Computed values

hybrid DFT (HSE06) gives a defect pair of a La-on-Hf substitution and a H interstitial (La_Hf–H_i) in HfO2 (hafnium oxide) (Pca21) (charge +1, spin 1/2, about C1 symmetry, nucleus: Hf with 7 O at 2.02 to 2.29 Å, 2.09 Å from the atom with the most spin) (remark: a lower, rearranged state exists; the electron may be partly the host's own; the isotropic part lacks core polarization) a principal ¹⁷⁷Hf hyperfine value (smallest in size) of -23.8 MHz, a principal ¹⁷⁷Hf hyperfine value (middle in size) of -25.2 MHz and a principal ¹⁷⁷Hf hyperfine value (largest in size) of -27.5 MHz.